{"compound": "GeS", "system": "ultrathin sheet", "method": "HSE06@PBE", "electron affinity [eV]": 3.1}